Crystal	Symmetry	Case	Method	Remark	Result
SrSc₂O₄	Pnma, #62	F(O), 4c site (0.38, 0.25, 0.52), most favorable growth conditions for this defect	r2SCAN with HSE06 band edges	further charges may be stable	formation energy with Fermi level at valence band top (charge +1) -3.74 eV; formation energy with Fermi level at valence band top (charge 0) 1.30 eV
InN	-	Hᵢ, growth conditions giving the lowest defect formation energy	r2SCAN with HSE06 band edges	-	formation energy with Fermi level in mid gap 0.22 eV
BaBiBS₄	C2/m, #12	La(Ba), growth conditions giving the lowest defect formation energy	r2SCAN with HSE06 band edges	further charges may be stable	formation energy with Fermi level in mid gap -0.05 eV
half-Heusler ZrCoBi(110) surface	-	ZrCoBi termination above ZrCoBi, from the bulk band edges	HSE	-	ionization energy 4.32 eV